First-principles data

At the transition-state theory on HSE06-D3(BJ)//r²SCAN+rVV10 with a ωB97M-V cluster correction level, the reaction N-WF3(NH2)2* + NH3 → N-WF2(NH2)3* + HF (co-reactant's ligand exchange; following N-H* + WF6 → N-WF5* + HF and then N-WF5* + NH3 → N-WF4(NH2)* + HF and then N-WF4(NH2)* + NH3 → N-WF3(NH2)2* + HF; the grafted W is bonded to one N of the surface; one surface proton has also moved) on β-Si₃N₄(0001) terminated with 6.0 NH₂ and 6.0 NH groups per nm² (1.50 nm² supercell) (remark: r2SCAN+rVV10 missed its lab check on barriers; a higher saddle may lie on the way; other bonds change too; the products lie above the transition state) shows a log_10 k(100 °C) for barrier crossing by the adsorbed reactant (k in s⁻¹) of 3.6, a log_10 k(200 °C) for barrier crossing by the adsorbed reactant (k in s⁻¹) of 6.0, a log_10 k(300 °C) for barrier crossing by the adsorbed reactant (k in s⁻¹) of 7.6 and a log_10 k(400 °C) for barrier crossing by the adsorbed reactant (k in s⁻¹) of 8.7. At the HSE06 on r²SCAN geometries level, an O atom (bonded to 3 Ga and 1 Zn; 2.51 Å from the defect) at an O vacancy (charge 0; the missing O was bonded to 1 Ga and 3 Zn; nearest metals Zn at 1.6 Å, Zn at 1.6 Å, Zn at 1.9 Å, Ga at 2.2 Å and Ga at 3.2 Å) in non-crystalline Ga-Zn oxide of metal composition Ga:Zn = 1:1 (remark: such values missed their lab check; a learned potential made the glass) shows a ¹⁷O QCC (C_Q) of 3.12 MHz. At the RPBE on r²SCAN geometries level, Ag migration by the vacancy mechanism in RuSi [Pm-3m] (on Si's site, paired with a vacancy of Si, rich limits set by the pure elements or spontaneous vacancies, ignoring other compounds) (remark: the same calculation in r2SCAN missed its lab check; may not be converged with the cell's size; diffusion in real samples may be far faster) shows an activation energy of diffusion with equilibrium vacancies, Ru-rich of 2.30 eV and an activation energy of diffusion with equilibrium vacancies, Si-rich of 2.77 eV. At the B3LYP-D4/C-PCM level, the fourth transition state in the aqueous cleavage of the Si-N bond of SiF3-NHCH3 (a cluster model of SiCN) by water (helped by H3PO4) (3 further explicit waters, etchant at 1 mol/L, associative path; at this point: Si-O breaks and H transfer) shows a Si–N distance to the leaving group of 1.926 Å and an imag. freq. (abs. value) of 57 1/cm. At the HSE06 on r²SCAN geometries level, an O atom (bonded to 3 In; 3.78 Å from the defect) at interstitial H (charge +1; as a hydroxyl; nearest metals In at 2.4 Å, In at 2.6 Å, Zn at 2.8 Å, In at 2.8 Å and In at 2.8 Å) in non-crystalline In-Zn oxide of metal composition In:Zn = 5:1 (remark: such values missed their lab check; a learned potential made the glass) shows a ¹⁷O QCC (C_Q) of 5.64 MHz. According to HSE06-D3(BJ), the band of the bend of OH bonded to two Zr (mixed with the antisymmetric Zr-O stretch of OH bonded to two Zr; symmetric Zr-O stretch of OH bonded to two Zr; the 4th highest in wavenumber of 4 such; 5 modes per cell) on hydroxylated monoclinic ZrO₂(001) slab carrying 7.5 bridging OH groups per square nanometer (cell area 1.1 nm²) (remark: such values missed their lab check in r2SCAN+rVV10; less sure, as it couples to atoms that were held) has an intensity-weighted mean harmonic frequency of 510 1/cm. At the ωB97M-V//r²SCAN+rVV10 level, the reaction Zr* + 4 F* + 3 H2(g) → Zr vacancy + ZrH3F(g) + 3 HF(g) at a top Zr atom (originally bonded to 6 F) on beta-ZrF₄ (-111) (1.80 nm² surface cell) (remark: r2SCAN+rVV10 missed its lab check on which materials etch) shows a ΔE_overall per atom removed of 9.46 eV. According to r²SCAN+rVV10//rev-vdW-DF2, the dissociation of SiH₃Cl* into SiH₂Cl* and H* on the Si-terminated C54 TiSi₂(111) surface precovered with 5.9 I atoms/nm² (surface cell area 1.36 nm²) (remark: the same calculation in rev-vdW-DF2 missed its lab check on clean surfaces' barriers; the layer has a lower arrangement that the search missed; the saddle has no imaginary mode on a rigid slab; the surface itself rearranges; the layer rearranges into a higher form than its reference, and a lower one may exist; any barrier to entering the layer is left out) has an ETS − E(gas-phase reactant) of 0.16 eV. According to harmonic transition-state theory on optB88-vdW//rev-vdW-DF2, HCOOH* → HCOO* + H* on Mo(321) precovered with 5.4 I/nm² (surface cell area 1.11 nm²) (remark: the same calculation in rev-vdW-DF2 missed its lab check on clean surfaces' barriers; the layer rearranges into a higher form than its reference, and a lower one may exist) has a log10 of the forward rate constant in s⁻¹ at 200 °C of 11.7, a log10 of the forward rate constant in s⁻¹ at 300 °C of 12.1, a log10 of the forward rate constant in s⁻¹ at 400 °C of 12.3 and a log₁₀(k_−1/s⁻¹), reverse step, per site with θ = 1 for each reacting adsorbate, T = 300 °C of 0.5. According to HSE06 on r²SCAN geometries, a Ga atom (bonded to 4 O; 2.83 Å from the defect) at interstitial H (charge -1; as H on metal; nearest metals Ga at 1.6 Å, Ga at 2.6 Å, Ga at 2.7 Å, Ga at 2.8 Å and Zn at 2.9 Å) in non-crystalline Ga-Zn oxide of metal composition Ga:Zn = 5:1 (remark: such values missed their lab check; a learned potential made the glass; usually not the lowest form at this charge) has a ⁷¹Ga quadrupole coupling C_Q (eQV_zz/h) of 5.5 MHz. At the HSE06 on r²SCAN geometries level, Ni_i at the 90° Ga-core Shockley partial in GaP (gallium monophosphide) [F-43m] (Burgers vector 1/6⟨112⟩, line along ⟨110⟩, glide plane (111), core structure: glide set, with the double-period reconstruction, one defect per 15.4 Å of line) (remark: not checked against measurements) shows a most stable charge state at the dislocation core with the Fermi level at mid-gap of 1 e, a most stable charge state in the bulk with the Fermi level at mid-gap of 0.00 e and a charge transition level ε(+1/0) in the bulk, relative to the VBM of 0.70 eV. At the r²SCAN on HSE06 geometries level, a defect pair of a Ge-on-Si substitution and a F-on-C substitution in 4H-carborundum [P6₃mc] (4H polytype, charge 0, spin 1/2, on the hexagonal site of Si and the quasi-cubic site of C, about C1 symmetry, nucleus: Si with 4 C at 1.86 to 1.89 Å, 3.33 Å from the atom with the most spin) (remark: the isotropic part lacks core polarization) shows a ²⁹Si a_iso of -46.4 MHz and a ²⁹Si anisotropic HFCC A_aniso (A∥ = A_iso + 2A_aniso) of -3.58 MHz.